Simulation summary

formula & space group & method & L* & CIELAB red-green coordinate a* & CIELAB b* (+ yellow, − blue) & chroma C* \\
\hline
tetragonal LaCuIn6 & P4/mmm & DFT-r2SCAN & 84 & 1 & -3 & 3 \\